## HgScRbBr₆ [P312, no. 149]
DFT-HSE06 results
remark: doubtful
direction-averaged hole mass mh (harmonic mean): 3.325 m0